Computed values

LiSb3O4I2 (P1, triclinic)
functional: DFT-r2SCAN
total magnetic moment per atom: 0.00 μB per atom